Calculated properties

Calculations on Li3MgNbO5 (P-1) with r2SCAN meta-GGA yield a density of 3.92 g/cm³, an energy above competing phases of 7 meV/atom and a cohesive energy of 5.40 eV/atom. With r2SCAN meta-GGA, we obtain for an Ir3Si4(111) slab (Pnma) a surface energy of 1.75 J/m². With r2SCAN+rVV10, we obtain for Cu2MgGeTe4 (I-42m) a bulk modulus of 53 GPa. With r2SCAN+rVV10, we obtain for Ba2Th5S7 (I4/mmm) (non-spin-polarized) a volume of 25.2 Å³ per atom.